At the PBEsol+DMFT level, Mn₄Pt₃ (space group R3) (at 15 GPa) (remark: not the ground state) shows a largest lasting moment of a d shell in the paramagnet of 1.442 μB, a largest instantaneous moment of a d shell of 2.492 μB and a mass enhancement of the quasiparticles of 2.858.
At the PBEsol+DMFT level, Co₃FeHf₂ (space group P6₃/mmc) shows a largest lasting moment of a d shell in the paramagnet of 1.137 μB, a largest instantaneous moment of a d shell of 2.079 μB and a mass enhancement of the quasiparticles of 1.859.
At the PBEsol+DMFT level, Ru3AlCo3 (space group R3m) (-2.4% uniaxial strain along [0001]) (remark: not the ground state) shows a largest lasting moment of a d shell in the paramagnet of 0.780 μB, a largest instantaneous moment of a d shell of 1.642 μB and a mass enhancement of the quasiparticles of 1.833.
According to PBEsol+DMFT, Cr₂NbTiN₄ (space group Pmm2) (at 4.5 GPa) has a largest lasting moment of a d shell in the paramagnet of 2.163 μB and a largest instantaneous moment of a d shell of 2.628 μB.
According to PBEsol+DMFT, IrCo2RuSi4 (space group Pmmm) has a largest lasting moment of a d shell in the paramagnet of 0.133 μB, a largest instantaneous moment of a d shell of 1.391 μB and a mass enhancement of the quasiparticles of 1.196.
According to PBEsol+DMFT, MnAgS₂ (space group P6₃/mmc) (on the lattice of AgNiS2) has a largest lasting moment of a d shell in the paramagnet of 2.183 μB and a largest instantaneous moment of a d shell of 2.612 μB.
According to PBEsol+DMFT, Co₂PdGe₂ (space group P4/mbm) has a largest lasting moment of a d shell in the paramagnet of 0.155 μB, a largest instantaneous moment of a d shell of 1.371 μB and a mass enhancement of the quasiparticles of 1.373.
According to PBEsol+DMFT, TiTe3 (space group P4/mmm) (+2% biaxial strain in the (110) plane) has a largest lasting moment of a d shell in the paramagnet of 1.943 μB, a largest instantaneous moment of a d shell of 2.201 μB and a mass enhancement of the quasiparticles of 5.141.
At the PBEsol+DMFT level, Al₈Fe₄Hf (space group I4/mmm) shows a largest lasting moment of a d shell in the paramagnet of 0.875 μB, a largest instantaneous moment of a d shell of 1.851 μB and a mass enhancement of the quasiparticles of 2.387.
At the PBEsol+DMFT level, TaTiO₄ (space group P2/c) shows a largest lasting moment of a d shell in the paramagnet of 0.859 μB and a largest instantaneous moment of a d shell of 1.325 μB.
According to PBEsol+DMFT, IrFe₄ (space group I4/m) has a largest lasting moment of a d shell in the paramagnet of 1.974 μB and a largest instantaneous moment of a d shell of 2.446 μB.
At the PBEsol+DMFT level, AlTi₂BaO₆ (space group Cm) (-2% uniaxial strain along [001]) shows a largest lasting moment of a d shell in the paramagnet of 0.984 μB and a largest instantaneous moment of a d shell of 1.389 μB.
According to PBEsol+DMFT, ZnNi₃La₂Sb₄ (space group P4̄m2) has a largest lasting moment of a d shell in the paramagnet of 0.046 μB, a largest instantaneous moment of a d shell of 0.934 μB and a mass enhancement of the quasiparticles of 1.131.
According to PBEsol+DMFT, Ni₂RuCo (space group Pmm2) (P4mm order) has a largest lasting moment of a d shell in the paramagnet of 0.517 μB, a largest instantaneous moment of a d shell of 1.575 μB and a mass enhancement of the quasiparticles of 1.829.
According to PBEsol+DMFT, Pd₃SeS₅ (space group R3) (-1% biaxial strain in the (0001) plane) has a largest lasting moment of a d shell in the paramagnet of 0.012 μB, a largest instantaneous moment of a d shell of 1.002 μB and a mass enhancement of the quasiparticles of 1.038.
At the PBEsol+DMFT level, Ni₄PtCo₃ (space group P4/mmm) shows a largest lasting moment of a d shell in the paramagnet of 1.317 μB, a largest instantaneous moment of a d shell of 1.783 μB and a mass enhancement of the quasiparticles of 2.972.
At the PBEsol+DMFT level, Pd₂Co (space group Immm) shows a largest lasting moment of a d shell in the paramagnet of 1.863 μB and a largest instantaneous moment of a d shell of 1.986 μB.
According to PBEsol+DMFT, CoCu₂I₄ (space group Fmm2) (+2.25% biaxial strain in the (001) plane) has a largest lasting moment of a d shell in the paramagnet of 2.905 μB and a largest instantaneous moment of a d shell of 2.926 μB.
At the PBEsol+DMFT level, Ti₂Si₂O₇ (space group C2/m) (+2.25% uniaxial strain along [010]) shows a largest lasting moment of a d shell in the paramagnet of 0.963 μB and a largest instantaneous moment of a d shell of 1.303 μB.
According to PBEsol+DMFT, GeCu₂O₄ (space group C2/c) (-1.5% biaxial strain in the (110) plane, other dimensions held) has a largest lasting moment of a d shell in the paramagnet of 0.855 μB and a largest instantaneous moment of a d shell of 0.939 μB.
According to PBEsol+DMFT, Ga₄Au₃NiCa₂ (space group P4̄m2) (+1.2% biaxial strain in the (100) plane) has a largest lasting moment of a d shell in the paramagnet of 0.099 μB, a largest instantaneous moment of a d shell of 0.970 μB and a mass enhancement of the quasiparticles of 1.099.
According to PBEsol+DMFT, MgMoNbC (space group P3̄m1) (on the lattice of NbMoInC) has a largest lasting moment of a d shell in the paramagnet of 0.132 μB, a largest instantaneous moment of a d shell of 1.760 μB and a mass enhancement of the quasiparticles of 1.118.
According to PBEsol+DMFT, GaTi₂C MAX phase (space group P6₃/mmc) has a largest lasting moment of a d shell in the paramagnet of 0.084 μB, a largest instantaneous moment of a d shell of 1.549 μB and a mass enhancement of the quasiparticles of 1.106.
According to PBEsol+DMFT, SnNbZrS₆ (space group P3m1) has a largest lasting moment of a d shell in the paramagnet of 0.257 μB, a largest instantaneous moment of a d shell of 1.683 μB and a mass enhancement of the quasiparticles of 1.191.